Calculated properties

In4Te2SeS [Pm] was studied in RPBE (remark: doubtful: it includes the strain energy of another functional's geometry), where its enthalpy of mixing ΔH_mix from the Pm end members In4Se3S and In4Te3S equals -0.492 meV atom⁻¹.